| formula | symmetry | system | functional | total energy per atom referenced to zero strain [meV per atom] | mean in-plane stress σ_∥ (positive = tensile) [GPa] |
|---|---|---|---|---|---|
| Ga5P2AsSb2 | I-4m2 | -3% biaxial strain in the (001) plane | PBEsol | 15.97 | -3.635 |